Simulation summary

Calculations on Ba5I2O12 (Pnma) with r²SCAN yield an I–O nearest-neighbor distance of 1.87 angstrom and a Ba–O nearest-neighbor distance of 2.56 angstrom. With r²SCAN, we obtain for Ba6NiPtAu2 (R3) a formation energy of -0.47 eV per atom. Calculations on Ag10Si4O13 (P-1) with r²SCAN yield a B/G ratio of 4.65, a longitudinal elastic wave velocity (v_l) of 3.86 km/s, a sound velocity v_T (shear mode) of 1.58 km/s, an average acoustic velocity of 1.79 km/s, a Debye characteristic temperature of 223 K and a κ_min of 0.68 W/m-K. With r2SCAN+U, we obtain for Na2BaFeV2O8 (C2/m) a magnitude of the V quadrupole coupling constant of 2.90 MHz and a highest V NQR frequency of 0.620 MHz. Calculations on Mo2Fe3Si (P63/mmc) with r²SCAN yield a bare Drude plasma energy of 3.32 eV, an unscreened plasma energy (minimum over polarisation directions) of 2.93 eV, an energy of the lowest plasmon mode of 21.63 eV, a negative of the ratio of the real to the imaginary part of the permittivity at 633 nm of 0.00, a solar-weighted absorptance of an optically thick sample of 39 % and a daylight transmittance of a 10 nm film of 17 %. Calculations on Ta3SiC2 (P63/mmc) with r²SCAN yield an imaginary part of the interband dielectric function at 0.5 eV of 80, an imaginary part of the interband dielectric function at 0.75 eV of 69, an imaginary part of the interband dielectric function at 1 eV of 48, an imaginary part of the interband dielectric function at 1.25 eV of 31, an imaginary part of the interband dielectric function at 1.5 eV of 24 and an imaginary part of the interband dielectric function at 2 eV of 21. With r²SCAN, we obtain for Ta4BTe5 (C2/m) a bare Drude plasma energy of 2.41 eV, an unscreened plasma energy (minimum over polarisation directions) of 1.20 eV, an energy of the lowest plasmon mode of 19.29 eV, a solar-weighted absorptance of an optically thick sample of 55 %, a daylight transmittance of a 10 nm film of 35 % and a spectral extent of optical hyperbolicity of 0.23 eV. Calculations on La3AtO7 (Cmcm) with r²SCAN yield a CBM effective mass of 1.70 m₀.